r²SCAN+rVV10 run on hydroxylated α-cristobalite SiO2(101) (single silanols, 4.9 OH/nm²), C atom (in C5H9N2, which has no bond to the surface; bonded to H, C and N; one of 2 alike) of reacted 1,3-dimethylimidazol-2-ylidene (turned into C5H9N2 (with H from the slab, with no bond to the surface)), adsorbed at a surface density of 0.61 × 10¹⁴ per cm² (remark: other products may be lower) finished: bond distance R(C–H) = 1.08 Å, carbon–carbon bond length = 1.36 Å, bond distance R(C–N) = 1.37 Å, z − z(top heavy atom of the adsorbate-free surface) = 1.7 Å